First-principles data

Ta at the Σ9 (114)[1-10] symmetric tilt grain boundary in bcc W, one solute atom per 0.85 nm² by DFT (PBEsol) (remark: the same calculation in r2SCAN missed its lab check) -> segregation energy from a substitutional site in bulk W (negative if bound) (most stable site) -0.62 eV